Computed values

tetragonal Zr2Sb (1 1 0) surface (I4/mmm), terminated by half a plane of Zr, with ZrSb beneath by r2SCAN meta-GGA -> surface energy 1.38 J/m2
rhombohedral Ba2TeSe (10-11) surface (R-3m), terminated by half a plane of Te, with Ba beneath by r2SCAN+rVV10 -> surface energy 0.69 J/m2